DFT results

* ScFe4Si2 (space group Pnnm), (100) surface, ending in Sc over Fe and, on the other side, ending in Fe over Fe and Si: DFT (r2SCAN) mean surface energy 2.30 J/m², mean tensile surface stress averaged over directions 1.2 N/m
* Zr4C2BiP (space group P-6m2), neutral C vacancy, C-rich: DFT (r2SCAN) unrelaxed formation energy 3.11 eV, change of net moment 0.0 μB